Calculated properties

When AlFI2 adsorbed on Al-terminated D023-ZrAl3(110) is calculated with detailed balance with unit sticking on r2SCAN+rVV10//rev-vdW-DF2 (remark: the same calculation in rev-vdW-DF2 missed its lab check on binding energies), the log10(k_des/s⁻¹) at 200 °C is -11.3, the log10(k_des/s⁻¹) at 300 °C is -6.3 and the log10(k_des/s⁻¹) at 400 °C is -2.8.